First-principles data

When a F–In defect pair (FO–InHf) in monoclinic HfO2 (#14) (charge -1, spin 1/2, on the O site with 3 Hf at a mean 2.08 Å, about C1 symmetry, nucleus: O with 3 Hf at 2.07 to 2.19 Å and 1 In at 2.41 Å, 2.41 Å from the atom with the most spin) is calculated with PBEsol on HSE06 geometries (remark: this charge is never the stable one), the isotropic ¹⁷O hyperfine coupling a is -64.2 MHz, the axial ¹⁷O hyperfine coupling b (A∥ = a + 2b) is -3.11 MHz, the quadrupole coupling eQVzz/h of ¹⁷O is -1.19 MHz and the net spin on the atom (in its Voronoi cell) is 0.049 electrons.
We ran r²SCAN + T-matrix and Boltzmann transport on substitutional W on the In site (WIn) in GaInZnO4 (#160) (ordered model, q = +2, 1 unpaired electron(s), no phonon–free-carrier scattering, 1×10²⁰ cm⁻³ defects, direction-averaged) (remark: this method missed its lab check on dopants that give free carriers; the defect's scattering is probably a little low; leaves out scattering by the defect's spin or reorientation; the change in the bonds probably reaches beyond the atoms calculated; the real, disordered material conducts heat much less well) and found that its lattice thermal conductivity at 300 K (free paths limited by boundaries to 20 nm) is 4.76 W/(m K), its lattice thermal conductivity at 300 K (free paths limited by boundaries to 100 nm) is 7.68 W/(m K) and its lattice thermal conductivity at 300 K (free paths limited by boundaries to 1000 nm) is 12.2 W/(m K).
We ran rev-vdW-DF2//r²SCAN+rVV10 on the reaction PH2C(CH3)3(g) → PHC(CH3)3* + H* (dissociative adsorption; PHC(CH3)3 goes to the Si rest atom and H to the Si adatom) at an adatom and the nearest rest atom (bare Si and bare Si) on clean Si(111)-2×2 with adatoms (1.54 nm² cell) (remark: not checked against measurements; the path was followed in a higher electronic state; the surface has already gained unpaired spins) and found that its adsorption energy before reaction (negative if bound) is -0.95 eV.
When the reaction Al(CH3CH(CH2)CH3)3Cl* + RuCl3* → Al(CH3CH(CH2)CH3)2Cl* + Ru(CH3CH(CH2)CH3)Cl3* on Al/Ru-terminated RuAl(110) is calculated with harmonic transition-state theory on optB88-vdW//rev-vdW-DF2 (remark: the same calculation in rev-vdW-DF2 missed its lab check on barriers), the log10 of the forward rate constant in s⁻¹ (200 °C, per site at unit coverages) is 6.0, the log10 of the forward rate constant in s⁻¹ (300 °C, per site at unit coverages) is 7.1, the log10 of the forward rate constant in s⁻¹ (400 °C, per site at unit coverages) is 7.9 and the log10 of the backward rate constant in s⁻¹ (300 °C, per site at unit coverages) is -6.1.
When the reaction Si-O + H2 → Si-H + H-O of one molecule with one Si-O bond in amorphous-phase Hf2Si2O5N2 (at one 1.63 Å bond picked for a low product, with the attacked Si bonded to 1 O and 3 N, and the leaving O to 1 Si and 2 Hf at angles of 123° and 126° to the bond) is calculated with rev-vdW-DF2 on r²SCAN+rVV10 geometries (remark: the same calculation in r2SCAN+rVV10 missed its lab check on reaction energies; a learned potential made the glass; other bonds change too; the search is unsure in glasses with a metal), the reaction energy (from the free gas and the empty glass, negative if favourable) is 0.02 eV.
When the second intermediate in the aqueous oxidation of the Si-Ge bond of SiF3-Ge(SiH3)3 (a cluster model of SiGe) by peracetic acid (3 further explicit waters, etchant at 1 mol/L, multistep oxidation; at this point: adduct) is calculated with B3LYP-D4/C-PCM, the Si-Ge distance (bond to the leaving group) is 2.429 Å.
When gaseous TeH(iPr) (name: hydrido(isopropyl)tellurium) is calculated with G0W0@ωB97X-D3(BJ)//ωB97X-D3(BJ), the binding energy of occupied level 1 (counted from the highest, with levels of like energy grouped) is 8.0 eV.
We ran ωB97M-V/SMD//B3LYP-D4 on the aqueous cleavage of the Ti-O bond of TiF3-OSi(OH)3 (a cluster model of a silicate of Ti) by water (3 further explicit waters, in pure water, hydrolysis) (remark: this method missed its lab check; the change with temperature is unreliable; rough, as its top isn't a saddle; the metal has fewer neighbors than in many solids, so may react far more easily than its film; the metal may hold too few waters; ωB97M-V's barriers on metals are below measured ones; forms with a further bridge, which can be much lower, were left out) and found that its Gibbs energy barrier at 80 °C (largest rise from the reactants or any minimum reached first) is 39.2 kJ/mol, its log10 of the Eyring rate per bond in s⁻¹ (80 °C, in pure water) is 7.1, its Gibbs energy barrier at 160 °C (largest rise from the reactants or any minimum reached first) is 38.7 kJ/mol and its log10 of the Eyring rate per bond in s⁻¹ (160 °C, in pure water) is 8.3.
We ran ωB97X-V on the MoHCl4 + SiH4 → MoH2Cl3 + SiH3Cl ligand-exchange transition state in the gas phase (on the doublet surface) and found that its Mo-Cl distance (breaking bond) is 2.44 Å, its Mo-Cl Mayer bond order (breaking bond) is 0.72, its Si-H distance (breaking bond) is 1.77 Å, its Si-H Mayer bond order (breaking bond) is 0.32, its Mo-H distance (forming bond) is 1.71 Å and its Mo-H Mayer bond order (forming bond) is 0.58.
We ran r2SCAN on ordered Ca-for-Mo substitution (1 per 16 Mo sites) in Mo (#229) (Mo15Ca (Pm-3m), neutral cell, [100] uniaxial tension with lateral and shear stresses relaxed) and found that its transverse strain (along [010], at 15% tensile strain) is -4.0 %.
When the band of the bend of OH bonded to Si (mixed with the Si-O stretch of OH bonded to Si; motion of the slab's own bonds; 2 modes per cell) at the reacting site after the step O-H* + SiMe3(NMe2) → O-SiMe3* + HNMe2 on Si0.5Ge0.5(100), dimers OH-terminated on Si and H-terminated on Ge, alternating sides along the row (slab model with a cell area of 1.2 nm²) is calculated with rev-vdW-DF2 (remark: not checked against measurements; one random arrangement of the alloy; the product may have lower forms), the infrared intensity (per cell, field normal to the surface) is 13 km/mol.
We ran HSE06 on an Y–Zr defect pair (YAl–ZrAl) in wurtzite AlN (charge -1, spin 1, about Cs symmetry, nucleus: Al with 4 N at 1.86 to 1.94 Å, 3.31 Å from the atom with the most spin) (remark: sensitive to the k-mesh; the isotropic part lacks core polarization) and found that its isotropic ²⁷Al hyperfine coupling a is 4.66 MHz and its axial ²⁷Al hyperfine coupling b (A∥ = a + 2b) is 0.32 MHz.
When an O atom (bonded to 1 In and 3 Zn; 3.28 Å from the defect) at an O vacancy (charge +2; the missing O was bonded to 2 In and 2 Zn; nearest metals In at 2.1 Å, Zn at 2.2 Å, In at 2.6 Å, Zn at 2.8 Å and In at 3.4 Å) in amorphous oxide with a metal composition of In:Ga:Zn = 5:1:3 is calculated with LAK on r²SCAN geometries (remark: such values missed their lab check; a learned potential made the glass), the quadrupole coupling C_Q of ¹⁷O is 2.12 MHz.
We ran CCSD(T)//ωB97X-D3(BJ) on the gas-phase dissociation SeMe(tBu) → SeMe + tBu (remark: not checked against measurements) and found that its bond dissociation energy at 0 K is 2.55 eV.
We ran optB88-vdW//rev-vdW-DF2 on CH3OH(ads) → CH2OH(ads) + H(ads) on Al-terminated NiAl(100) (remark: not checked against measurements) and found that its reaction energy (each species adsorbed separately) is -0.71 eV.
When solid Cr(C6H7N)(CO)3 (C6H7N has SMILES Nc1ccccc1) (2 formula units per primitive cell of the P-1 molecular crystal) is calculated with r²SCAN+rVV10//rev-vdW-DF2 (remark: the same calculation in rev-vdW-DF2 missed its lab check on differences between like compounds), the static sublimation energy (no vibrations) is 133.5 kJ/mol and the sublimation enthalpy at 298 K is 127.2 kJ/mol.
When SiHCl3(ads) → SiHCl2(ads) + Cl(ads) on Si-terminated NiSi2(111), PF3-precovered at 1.7 nm⁻² (periodic surface cell of 1.15 square nanometres) is calculated with rev-vdW-DF2 (remark: DFT didn't follow the whole path), the Si-Cl distance in the transition state (breaking bond) is 2.12 Å, the magnitude of the transition state's imaginary frequency (rigid slab) is 121 cm-1, the net Bader charge on the adsorbate in the transition state is -0.33 e and the zero-point correction to the forward barrier is -0.02 eV.
We ran binary-encounter-Bethe (BEB) theory on Hartree-Fock orbitals with an ωB97M-V threshold on gaseous AuO (name: gold monoxide) (remark: not checked against measurements) and found that its total electron-impact ionization cross section at 10 eV is 0.0197 Å² and its total electron-impact ionization cross section at 12 eV is 0.258 Å².
We ran rev-vdW-DF2 on the band of the antisymmetric N-H stretch of hydrogen-bonded NH2 bonded to Si (4 modes per cell) at the reacting site before the step N-H* + Hf(NMe2)4 → N-Hf(NMe2)3* + HNMe2 on β-Si3N4(10-10) with 4.5 NH2 and 4.5 NH per nm² (1.3 nm² cell) and found that its mean length of the stretching bonds is 1.025 Å.
We ran RPBE//r²SCAN+rVV10 on the reaction Ga(CH3)3(g) → Ga(CH3)2* + CH3* (dissociative adsorption; Ga(CH3)2 goes to the In adatom and CH3 to the In rest atom) at an adatom and the nearest rest atom (bare In and bare In) on bare InN(0001)-2×2 surface with In adatoms (1.30 nm² simulation cell) (remark: not checked against measurements; its electronic state is in doubt) and found that its reaction energy (from the separated reactants to the product) is 0.01 eV.
We ran r2SCAN on an O atom (bonded to 2 Ga and 1 Zn; 3.94 Å from the defect) at an O vacancy (charge +2; the missing O was bonded to 3 Ga; nearest metals Ga at 2.0 Å, Ga at 2.5 Å, Ga at 3.1 Å, Ga at 3.5 Å and Ga at 3.5 Å) in amorphous Ga-Zn-O with Ga:Zn = 2:1 (remark: not checked against measurements; a learned potential made the glass; without the cell's charged background, about 0.2 eV higher per unit of positive charge; with the core hole its sign may differ) and found that its initial-state O 1s binding-energy shift (relative to its element's mean in the defect-free film) is -0.24 eV and its initial-state O 1s binding-energy shift (relative to the same atom without the defect) is -0.02 eV.
We ran r²SCAN+rVV10 on rescaled r²SCAN geometries on Ar_i diffusion in TiSi (#62) (remark: not checked against measurements; the small cell strains the interstitial, raising its energy; the small cell strains the saddle, raising its energy; the barrier for three-dimensional diffusion is at rougher settings; one hop wasn't confirmed by a DFT saddle, so a barrier may be higher) and found that its migration barrier for diffusion in three dimensions (without zero-point energy) is 2.08 eV and its migration barrier for diffusion in three dimensions (with zero-point energy from r2SCAN) is 2.08 eV.
We ran PBEsol on HSE06 geometries on the model's only O atom bonded to three Hf in the amorphous SiO2 on the channel's lower face in a stack of HfO2/SiO2 on s-Si0.5Ge0.5(001) (pseudomorphic to Si) (remark: atoms' shifts narrowly missed their lab check; one small model of the interface; the alloy is an ordered stand-in; includes this model's interface dipole) and found that its initial-state O 1s binding-energy shift (relative to the mean line inside the amorphous SiO2 on the channel's upper face) is 0.01 eV.
We ran r²SCAN+rVV10 on the ligand transfer F* + B(OCH3)3 → OCH3* + BF(OCH3)2, which hands OCH3 to a top La atom (originally bonded to 9 F) on (0001)-oriented LaF3 surface (in-plane supercell area: 1.33 nm2) (remark: the saddle covers only a later part of the step) and found that its Bader charge of the reacting F atom at the transition state is -0.87 e, its Bader charge of the reacting B atom at the transition state is 2.44 e and its Bader charge of the reacting O atom at the transition state is -1.23 e.